Simulation summary

* monoclinic In2Ge2O7, point defect W(In), 1 in 6: r²SCAN substitution energy 2.02 eV
* orthorhombic CaGe2O5, point defect Au(Ca), 1 in 4: vdW-DF-cx (remark: doubtful: it includes the strain energy of another functional's geometry) substitution energy 9.07 eV
* Sr2Zn4AlSn3 (C222), In substituting for Zn (site 2 of 3), 1 in 12: HSE06 substitution energy 0.33 eV
* rhombohedral InAl4PAs4 (R3m), point defect Se(As) (site 3 of 4), 1 in 16: r²SCAN+rVV10 substitution energy 0.53 eV